{"compound": "4-layer stack of BN in Ab Bc Ca Ab stacking", "system": "stacking listed bottom to top, anions in uppercase", "method": "rev-vdW-DF2", "remark": "not checked against measurements; this method probably binds layers somewhat too strongly", "layer-layer binding energy per vdW interface [meV/Å²]": 21.12}
{"compound": "a 5-layer stack of MoS2 in AbA BaB AcA CaC AcA stacking", "system": "sites lettered from the bottom, anions in capitals", "method": "rev-vdW-DF2", "remark": "not checked against measurements; this method probably binds layers somewhat too strongly", "layer-layer binding energy per vdW interface [meV/Å²]": 22.74}